Computed values

When HfV2H4 [I41/a] is calculated with DFT-LDA, the DOS within ~0.4 eV of EF is 0.495 states/eV per atom.

We ran RPBE on substitutional oxygen on the fluorine site (O_F) in H₄AsF [P6₃mc] (1 in every 6 substituted) (remark: doubtful: it includes the strain energy of another functional's geometry) and found that its substitutional energy is 1.42 eV.